{"compound": "Zr4CSe5", "space_group": "C2/m", "method": "r2SCAN", "CIE L*": 71, "CIELAB a* (+ red, − green)": -7, "b* (CIELAB color)": 7, "chroma (C*_ab)": 10}
{"compound": "YFe6Sn6", "space_group": "P6/mmm", "method": "r2SCAN", "CIE L*": 77, "CIELAB a* (+ red, − green)": 1, "b* (CIELAB color)": 3, "chroma (C*_ab)": 3}
{"compound": "La2Ir4GaP3", "space_group": "P-4m2", "method": "r2SCAN", "CIE L*": 72, "CIELAB a* (+ red, − green)": 3, "b* (CIELAB color)": 3, "chroma (C*_ab)": 4}
{"compound": "La2CuIn8", "space_group": "P4/mmm", "method": "r2SCAN", "CIE L*": 88, "CIELAB a* (+ red, − green)": -2, "b* (CIELAB color)": 6, "chroma (C*_ab)": 6}
{"compound": "LaIr2Si4", "space_group": "Pnma", "method": "r2SCAN", "CIE L*": 73, "CIELAB a* (+ red, − green)": 0.00, "b* (CIELAB color)": -3, "chroma (C*_ab)": 3}
{"compound": "FePd3", "space_group": "I4/mmm", "method": "r2SCAN", "CIE L*": 86, "CIELAB a* (+ red, − green)": -1, "b* (CIELAB color)": 1, "chroma (C*_ab)": 2}
{"compound": "YRhSn", "space_group": "Pnma", "method": "r2SCAN", "CIE L*": 74, "CIELAB a* (+ red, − green)": -4, "b* (CIELAB color)": -2, "chroma (C*_ab)": 4}
{"compound": "Y2RhAuC", "space_group": "P4/mmm", "method": "r2SCAN", "CIE L*": 75, "CIELAB a* (+ red, − green)": -2, "b* (CIELAB color)": -1, "chroma (C*_ab)": 2}
{"compound": "C15 DyMn2", "method": "r2SCAN", "CIE L*": 75, "CIELAB a* (+ red, − green)": 3, "b* (CIELAB color)": 1, "chroma (C*_ab)": 4}
{"compound": "Mg4PdZn", "space_group": "I422", "method": "r2SCAN", "CIE L*": 93, "CIELAB a* (+ red, − green)": -1, "b* (CIELAB color)": 4, "chroma (C*_ab)": 4}
{"compound": "Y4MgZn2Ga", "space_group": "R-3m", "method": "r2SCAN", "CIE L*": 78, "CIELAB a* (+ red, − green)": -2, "b* (CIELAB color)": -2, "chroma (C*_ab)": 3}
{"compound": "La2Pd4Sn3Bi", "space_group": "P-4m2", "method": "r2SCAN", "CIE L*": 76, "CIELAB a* (+ red, − green)": 1, "b* (CIELAB color)": 15, "chroma (C*_ab)": 15}
{"compound": "Ba2IrSnN", "space_group": "P4/mmm", "method": "r2SCAN+rVV10", "CIE L*": 74, "CIELAB a* (+ red, − green)": -1, "b* (CIELAB color)": 9, "chroma (C*_ab)": 9}
{"compound": "NaDyPd6O8", "space_group": "Pm-3", "method": "r2SCAN", "CIE L*": 64, "CIELAB a* (+ red, − green)": 12, "b* (CIELAB color)": 0.00, "chroma (C*_ab)": 12}
{"compound": "CaLa2ScBi4", "space_group": "P2/m", "method": "r2SCAN+rVV10", "CIE L*": 65, "CIELAB a* (+ red, − green)": 0.00, "b* (CIELAB color)": -8, "chroma (C*_ab)": 8}
{"compound": "YMgCu2Ge2", "space_group": "P-3m1", "method": "r2SCAN", "CIE L*": 72, "CIELAB a* (+ red, − green)": 3, "b* (CIELAB color)": 0.00, "chroma (C*_ab)": 3}